Simulation summary

crystal  space group  case  theory  lattice constant a [Å]  unit-cell parameter c [Å]  ⟨d⟩ from the doped site to its 6 NNs [Å]  volumetric strain based on volume per atom [%]
WMoSeTe3  P3m1  Sb substituting for W (next to 6 Se), 12.5% Sb  r2SCAN+rVV10  3.527  27.67  2.719  2.165